DFT results

tetragonal MnCu4Al5 (P4/mmm)
functional: DFT (PBEsol)
magnetic moment: 0.11 μ_B/atom